Simulation summary

| Compound | Case | Functional | Remark | Result |
|---|---|---|---|---|
| monoclinic P21/c ZrO2 with 12.5% of the cation sites substituted by Mo and 6.25% left vacant for charge compensation | stress-free, one quasi-random Zr26Mo4O64 cell | DFT-HSE06 | - | mean static relative permittivity at constant strain 21.0; smallest eigenvalue of the static εr tensor at zero strain change 17.7; intermediate principal low-frequency dielectric constant at constant strain, ionic plus electronic 21.6; highest principal component of the static clamped-strain permittivity 23.6 |
| bare RuAl(110) surface | surface Ru atom (bonded to H, 6 Al and 4 Ru; level with the adsorbate-free surface's top heavy atom) beside reacted RuCp2 (split into C10H9Ru (on Al and Ru) and H (on Ru)), coverage 1.00 per nm² | RPBE ΔSCF on r2SCAN+rVV10 geometries | its lab check passed, but had no case like this; other products may be lower | XPS chemical shift of Ru 3d5/2 from the substrate component -0.08 eV |
| gas-phase ion-pair process e⁻ + AlCl(SH) → AlCl⁺ + SH⁻ + e⁻ | - | PBE0-D3(BJ)//ωB97X-D3(BJ) | not checked against measurements | thermochemical onset at 0 K 9.09 eV |
| oxygen interstitial (O_i) in low-density amorphous InGaZnO4, density 4.75 g/cc | at a site where it rests at charge 0 as a peroxide ion, with O bonded to Ga at 1.94 Å, Zn at 2.21 Å, and O bonded to Ga at 2.05 Å, In at 2.21 Å, Fermi level at the conduction band minimum, against ½O2 | DFT-HSE06 | a learned potential made the glass; not checked against measurements, and a related check on crystals missed; one site in one model | E_f (q = 0) 0.81 eV |